Calculated properties

When *WO2Br2 → *WOBr2 + *O over W(110) is calculated with harmonic transition-state theory on optB88-vdW//rev-vdW-DF2 (remark: the same calculation in rev-vdW-DF2 missed its lab check on barriers; a bond is so stretched that an adsorbate may be little more than its pieces; the barrier may be far too high, as the path may not begin at the reactant's lowest pose; no saddle, as the path falls straight to the products; further bonds break past the saddle), the log10 kf(200 °C) in s⁻¹ is 7.3, the log10 kf(300 °C) in s⁻¹ is 8.2 and the log10 kf(400 °C) in s⁻¹ is 8.8.

When the reaction [C5H7O2]* + Mo(CO)6 → [C5H7O2]Mo(CO)5* + CO at a full inhibitor layer of acetylacetone (enol) (bound by Hacac + NH2* → C5H7O2* + NH3; 3.4 per nm²), less one molecule per cell, on a-Si3N4 surface bearing 4.3 NH2 groups and 4.3 NH groups per nm² (1.16 nm² surface unit cell, gas-phase pressure of 10 Pa) is calculated with transition-state theory on HSE06-D3(BJ)//r2SCAN+rVV10 (remark: not checked against measurements; an unconfirmed saddle; its edge-sharing tetrahedra may be unusually reactive; one patch of a glass that a learned potential made; the slab has a lower form; with estimated vibrations), the log10(net TOF / s⁻¹) at 150 °C, without competing reactions is -9.6, the log10(net TOF / s⁻¹) at 250 °C, without competing reactions is -7.8 and the log10(net TOF / s⁻¹) at 350 °C, without competing reactions is -6.5.